Computed values

interstitial C at the coincidence interface of B20 CoSi(001) with Ru(0001) (most stable site, one solute atom per 0.96 nm², matched at 5:15 surface cells, rotated by 11.6°, Ru strained by 2.5% and -1.4%) was studied in r2SCAN meta-GGA (remark: an idealized interface, with no sites tried inside the Ru; the host has moments that may be an artifact; the interface was relaxed in a higher electronic state), where its r$_{min}$(C–Ru) measured from the solute equals 1.97 angstrom, its r$_{min}$(C–Si) measured from the solute equals 1.99 angstrom, its r$_{min}$(C–Co) measured from the solute equals 1.99 angstrom, its Bader charge of solute C equals -1.27 e, its Hirshfeld magnetic moment on the C solute atom equals 0.00 Bohr magnetons and its V$_{Vor}$(C solute) equals 8.4 Å3.
C at the hcp Ru (21-31) twin grain boundary (most stable site, one solute atom per 0.93 nm²) was studied in r2SCAN meta-GGA, where its r$_{min}$(C–Ru) measured from the solute equals 2.01 angstrom, its Bader charge of solute C equals -0.82 e and its V$_{Vor}$(C solute) equals 10.1 Å3.